Calculated properties

LiLuS2 (space group R-3m) by r²SCAN+rVV10 → magnetic moment 0.00 μB per atom